Calculated properties

* MoSi2P4 (space group P63/mmc), gap: G0W0, wavelength: 808, thickness: 500: r2SCAN with independent particles and G0W0's gap spread of the onset of absorption between polarisations 0.72 eV, absorption coefficient at 808 nm 8.39 per μm, limiting solar efficiency of a film 500 nm thick 32.6 %, electronic permittivity by independent particles 12.26
* Be2 P1 Rb1 S1 (space group #107), gap: G0W0, wavelength: 589, thickness: 500: r2SCAN with independent particles and G0W0's gap spread of the onset of absorption between polarisations 0.17 eV, absorption coefficient at 589 nm 0.00 per μm, electronic permittivity by independent particles 4.88, Abbe number 23.3
* I7 S1 Ta3 (space group #156), gap: HSE06, wavelength: 808, thickness: 500: r2SCAN+rVV10 with independent particles and HSE06's gap spread of the onset of absorption between polarisations 0.06 eV, absorption coefficient at 808 nm 5.70 per μm, limiting solar efficiency of a film 500 nm thick 31.0 %, electronic permittivity by independent particles 8.13
* RbGeH3 (space group Pnma), gap: HSE06, wavelength: 589, thickness: 500: r2SCAN+rVV10 with independent particles and HSE06's gap spread of the onset of absorption between polarisations 0.16 eV, absorption coefficient at 589 nm 0.00 per μm, electronic permittivity by independent particles 3.62, Abbe number 12.5